{"compound": "CsRb2GaF6", "space_group": "P-1", "method": "LDA", "remark": "doubtful: it includes the strain energy of another functional's geometry", "E_mix (ref. Rb3GaF6 and Cs3GaF6, both P-1) [meV per atom]": 20.18}